DFT results

titanium tin oxide Ti3SnO8 [#3], N at the O position (NO) (site 2 of 4), substitution level 1/32 by r²SCAN+D3(BJ)-ATM (remark: doubtful: it includes the strain energy of another functional's geometry) → substitution energy E_sub 5.08 eV
potassium zinc arsenide KZnAs [#187], S at the As position (SAs), substitution level 1/12 by PET-OMat-S (machine-learned potential) → substitution energy E_sub -0.60 eV
rubidium potassium gold antimonide RbKAuSb [#11], Cs at the Rb position (CsRb), substitution level 1/8 by AM05 (remark: doubtful: it includes the strain energy of another functional's geometry) → substitution energy E_sub -0.14 eV
Co3Si [P63/mmc], Al substituting for Si, 1 in 6 by r²SCAN+rVV10 (remark: doubtful: the cells may be in different spin or electronic states, so their differences needn't come from the stated change) → substitution energy E_sub -1.35 eV
Au-Cu compound AuCu [#164], Ag at the Cu position (AgCu), substitution level 1/18 by DFT (LDA) (remark: doubtful: it includes the strain energy of another functional's geometry) → substitution energy E_sub -0.16 eV
magnesium niobium oxide Mg3Nb6O11 [#164], Br at the O position (BrO) (next to 1 Mg and 3 Nb), substitution level 1/22 by r²SCAN+D3(BJ)-ATM (remark: doubtful: it includes the strain energy of another functional's geometry) → substitution energy E_sub 4.10 eV
hafnium zirconium molybdenum carbide HfZr2MoC4 [#2], N at the C position (NC) (next to 2 Hf, 1 Mo and 3 Zr), substitution level 1/16 by DFT (r2SCAN) → substitution energy E_sub -1.86 eV
Ga2Al2N3As [#1], Ge at the As position (GeAs) (next to 1 Al and 3 Ga), substitution level 1/4 by SOGGA (remark: doubtful: it includes the strain energy of another functional's geometry) → substitution energy E_sub 0.53 eV
infinite-layer SrCuO2 [#123], Sc at the Sr position (ScSr), substitution level 1/8 by DFT-PBEsol → substitution energy E_sub -1.64 eV
Sc-Ru-Ni compound Sc3Ru2Ni [#123], Fe at the Ni position (FeNi), substitution level 1/4 by r²SCAN+rVV10 → substitution energy E_sub 1.22 eV
Pt-Cu compound Pt3Cu2 [#164], Li at the Cu position (LiCu), substitution level 1/14 by r²SCAN+SOC (remark: doubtful: it includes the strain energy of another functional's geometry) → substitution energy E_sub -0.93 eV
lanthanum iridium boride La2Ir5B4 [#69], Co at the Ir position (CoIr) (site 2 of 3), substitution level 1/15 by DFT (r2SCAN) → substitution energy E_sub 0.88 eV
barium vanadium oxide Ba3VO5 [#140], Sr at the Ba position (Sr_Ba) (10-fold site), substitution level 1/12 by SCAN+rVV10 (remark: doubtful: it includes the strain energy of another functional's geometry) → substitution energy E_sub 0.52 eV
uranium cobalt oxide UCoO4 [#74], Cr at the Co position (CrCo), substitution level 1/4 by DFT-PBEsol → substitution energy E_sub -2.48 eV
Ta-Pt compound TaPt2 [#139], Co at the Pt position (CoPt), substitution level 1/18 by hybrid DFT (HSE06) → substitution energy E_sub 1.98 eV
FeSb2Se4 [#2], As at the Se position (AsSe) (site 2 of 4), substitution level 1/16 by DFT-PBEsol (remark: not the ground state) → substitution energy E_sub 0.28 eV
Pd-Cu compound PdCu4 [#12], Ni at the Pd position (NiPd), substitution level 1/6 by DFT (r2SCAN) → substitution energy E_sub 0.54 eV
Ba-Mg compound Ba2Mg17 [#166], Ca at the Ba position (CaBa), substitution level 1/4 by DFT (LDA) (remark: doubtful: it includes the strain energy of another functional's geometry) → substitution energy E_sub 0.50 eV
Sr-Ag-Zn compound SrAg4Zn [#156], Ca at the Sr position (CaSr), substitution level 1/9 by MACE-MPA-0 (machine-learned potential) → substitution energy E_sub 0.13 eV
magnesium zinc selenide MgZnSe2 [#8], Al at the Zn position (AlZn) (site 1 of 4), substitution level 1/8 by mBEEF (remark: doubtful: it includes the strain energy of another functional's geometry) → substitution energy E_sub 1.15 eV
Ti2AlC MAX phase, Ge at the C position (GeC), substitution level 1/8 by DFT (r2SCAN) → substitution energy E_sub 4.25 eV
HgZn3SeTe3 [#156], I at the Te position (ITe) (next to 1 Hg and 3 Zn), substitution level 1/12 by N12 → substitution energy E_sub 0.91 eV
Hf-Zr-Al compound Hf2ZrAl [#123], Pb at the Al position (PbAl), substitution level 1/8 by PET-MAD-S 1.6 (machine-learned potential) → substitution energy E_sub 0.33 eV
Ta-Ru-Pt compound TaRuPt2 [#123], Mo at the Ta position (MoTa), substitution level 1/8 by vdW-DF3-opt1 (remark: doubtful: it includes the strain energy of another functional's geometry) → substitution energy E_sub 1.87 eV